First-principles data

Formula; Space group; Functional; θD^el [K]
TaWRu4Rh2; C2/m; DFT-PBEsol; 457.6
BeCdGe2As4; I-4; DFT-PBEsol; 317.0
Zr2AgAl; P4/mmm; DFT-PBEsol; 335.9
Ta3W5; Cmmm; DFT-PBEsol; 322.8
Cd2Zn2SSe3; P3m1; DFT-PBEsol; 225.0
SrMgTe2; R-3m; DFT-PBEsol; 227.6
Rh3PdGa2; P2/m; DFT-PBEsol; 380.8
Cs2SeCl4Br2; I4/mmm; HISS; 128.4
Rb4HICl2; Cmmm; MACE-MPA-0 (machine-learned potential); 155.4
Y2NiZnSi2; Pmm2; DFT-HSE06; 407.7
Na2Cu2HfTe4; C2/m; DFT-PBEsol; 164.1
MoIrGeSi; Cmmm; DFT-PBEsol; 349.3
Li2TlSbBr6; R-3; optB88-vdW; 137.6
AgMnInS3; P1; PET-OMat-S (machine-learned potential); 212.1
Ga5PSb4; Imm2; DFT-PBEsol; 275.9
HfRh2Cu; P4/mmm; optPBE-vdW; 344.9
Ga5P3As2; I-4m2; DFT-PBEsol; 387.7
NbIn2; P4/mmm; DFT-HSE06; 236.7
CsLaTi2O6; C2/m; DFT-PBEsol; 385.3
Hf2ZrPt; P4/mmm; DFT-PBEsol; 259.7
post-perovskite CaSnO3; -; DFT-r2SCAN; 540.0
B5N3AsP; Amm2; PET-OMAD-S (machine-learned potential); 653.3
In3AlPSb3; Amm2; DFT-PBEsol; 229.4
Cu2ScInS3Te; P1; PET-OMat-S (machine-learned potential); 232.1